Simulation summary

Within GW (G₀W₀@PBEsol), tin substituting for zirconium (SnZr) in c-Zr3N4 in I-43d (substituted fraction x = 1/12) is found to have a calculated width of the largest electronic gap close to EF of 1.587 eV and a calculated HOMO-LUMO gap of 1.587 eV. Measurements on undoped Zr3N4 (cubic (c-Zr3N4), I-43d) find a band gap of 1.6 eV. the Cu3O2F2(010) surface in P21/c (9.0 Å thin film) was studied in DFT (r2SCAN), where its conduction band minimum below the vacuum level equals 5.20 eV. A neutral yttrium-on-magnesium antisite defect (YMg) (site 1 of 2) in Mg2Y3 intermetallic in P4/mmm (40-atom host supercell, Y-rich regime) was studied in DFT-PBEsol, where its formation energy E_f equals 0.57 eV. Within PET-MAD-S 1.6 (machine-learned potential), BeZnSiGeAs4 in C2 is found to have a Voigt–Reuss–Hill shear modulus of 47.90 GPa, an E_Hill of 117.1 GPa, a maximum zone-centre vibrational frequency of the computational cell of 514.9 cm^-1, an energy of mixing ΔE_mix (reference states: BeZnSi2As4 and BeZnGe2As4, both in space group C2) of -0.058 meV atom⁻¹, a Poisson's ratio (Voigt–Reuss–Hill average) of 0.222 and a longitudinal acoustic velocity (polycrystalline average) of 5.313 km/s. Within HISS, a sheet of ScInS3 in Cmc21 (1 layer) is found to have a calculated band gap Eg of 3.65 eV. Cu2InGaSe4 in I-4 was studied in MS2, where its volume equals 24.7 A^3/atom. Cs2ZnSnTe3Se in Cm was studied in DFT (r2SCAN), where its electron effective mass m* equals 0.52 m0. The (110) surface of Cu4Zn5 intermetallic in I4/mmm (11.2 Å thin film) was studied in DFT (r2SCAN), where its work function φ equals 4.50 eV. Within HLE17, the Ga5PSb4(100) surface in Imm2 (6.3 Å thin film) is found to have an ionisation energy of 5.87 eV. Within DFT (LDA), the (100) surface of Sc5Al3 intermetallic in I4/mmm (10.9 Å thin film) is found to have a mean density of states in a window of roughly ±0.2 eV centred on EF of 1.254 states/eV per atom. Within DFT (r2SCAN), Nb10AgAu intermetallic in C2/m is found to have a volume of 17.8 A^3/atom. The (11-20) surface of indium gallium fluoride InGaF6 in R-3 (5.2 Å thin film) was studied in GAM, where its conduction band minimum below the vacuum level equals 5.71 eV. Within DFT (r2SCAN), the barium scandium oxide BaScO3 in Pm-3m is found to have a length of lattice vector a of 4.175 Å. Within HSE12, a neutral cobalt-on-gold antisite defect (CoAu) in ZrCo4Au intermetallic in F-43m (simulation box of 24 atoms) (remark: doubtful: the run may have ended in a false, metastable or unconverged electronic or spin state) is found to have a mean density of states in a window of roughly ±0.4 eV centred on EF of 0.362 states/eV per atom, a spin polarization around the Fermi energy of -7.16 %, a net spin magnetic moment per cell of 27.68 μ_B and a maximum site-projected spin moment of 2.042 μ_B. Within hybrid DFT (HSE06), the calcium nickel sulfide Ca4NiS6 in R-3c is found to have a length of lattice vector a of 10.96 Å, a c lattice constant of 13.50 Å, a calculated density of 2.922 g/cm3, a mean NN distance of 2.507 Å and a mean Ca–neighbor distance (6 nearest neighbors) of 2.839 Å. Within MACE-MPA-0+D3(BJ) (machine-learned potential), Ga4SnSb2S in Fmm2 is found to have a Debye temperature ΘD from the average sound velocity of 207.7 K.